the aqueous cleavage of the Si-O bond of Si(C2H5)(OH)2-OSiH3 (a cluster model of a low-k film or a silane's monolayer) by HF, 3 further explicit waters, etchant at 1 mol/L, associative path
functional: ωB97M-V/C-PCM//B3LYP-D4
remark: this method missed its lab check
free energy of activation ΔG_act (25 °C, max. rise from reactants or any prior minimum): 75.8 kJ mol⁻¹
log₁₀(k_TST/s⁻¹) per bond (25 °C, [etchant] = 1 M): -0.5

the gas-phase reaction SnMe3Cl → SnMe2Cl + Me
functional: r2SCAN-D4//PBE0-D3(BJ)
enthalpy of bond dissociation at 298 K: 261.8 kJ mol⁻¹